cubic Ba<sub>2</sub>IrO<sub>6</sub>Pt (Fm-3m) | PET-OMat-S (machine-learned potential) (remark: not the ground state) | isotropic shear modulus μ (Hill approximation) 19.53 GPa | Hill Young's modulus E<sub>H</sub> 55.89 GPa | C11 136.8 GPa | C12 133.5 GPa | C44 57.42 GPa | Poisson's ratio (Voigt–Reuss–Hill average) 0.431
trigonal Al<sub>2</sub>GaIn<sub>3</sub>Sb<sub>6</sub> (P31m) | GGA-PBEsol | isotropic shear modulus μ (Hill approximation) 24.05 GPa | Hill Young's modulus E<sub>H</sub> 61.66 GPa | highest zone-center phonon frequency of the computed cell 297.8 cm⁻¹ | energy relative to the composition-weighted average of InGaSb<sub>2</sub> and InAlSb<sub>2</sub> in their P3m1 forms 1.419 meV atom⁻¹ | Poisson's ratio (Voigt–Reuss–Hill average) 0.282 | Vickers hardness H<sub>V</sub> from an empirical formula 3.632 GPa
tetragonal Ir<sub>4</sub>Mg<sub>3</sub>Nb (P4/mmm) | SevenNet-0 (machine-learned potential) | isotropic shear modulus μ (Hill approximation) 35.85 GPa | Hill Young's modulus E<sub>H</sub> 100.5 GPa | C11 247.0 GPa | C12 138.1 GPa | C13 154.4 GPa | C33 174.7 GPa
triclinic AlInSeTe<sub>3</sub>Zn (P1) | SevenNet-l3i5 (machine-learned potential) | isotropic shear modulus μ (Hill approximation) 16.22 GPa | Hill Young's modulus E<sub>H</sub> 41.10 GPa | Poisson's ratio (Voigt–Reuss–Hill average) 0.267 | longitudinal sound speed in the polycrystalline material 3.199 km s⁻¹ | isotropic aggregate V<sub>S</sub> 1.804 km s⁻¹ | Debye characteristic temperature from elastic data 188.5 K